Calculated properties

## Hf3Ge2 [P4/mbm, #127], hafnium-site nickel (4-fold site), site fraction 1/18
HSE06 results
energy of substitution: 1.71 eV

## HfRaS3 [Amm2, #38], neutral sulfur self-interstitial, 30 atoms per supercell
SCAN+rVV10 results
calculated largest energy gap near the Fermi level: 0.859 eV
calculated occupied-unoccupied gap: 0.000 eV

## Be2MgTe3 [Cc, #9]
mBEEF results
calculated smallest valence-to-conduction band gap at the same k-point: 3.013 eV

## BaPt2InSn [P21/m]
PBEsol results
bulk modulus: 90 GPa